Computed values

Within PBE, InGa2As3 (Cm) is found to have a density of 5.160 g/cm³, a mean distance to the nearest neighbour of 2.519 Å, a lattice constant a of 15.51 Å, a lattice constant b of 4.156 Å, a lattice constant c of 9.946 Å and a β of the conventional cell of 105.9 °. Within PBEsol, tetragonal Ge2W (I4/mmm) (under uniaxial strain of +0.75% in the [001] direction) is found to have a mean transverse strain of -0.150 %.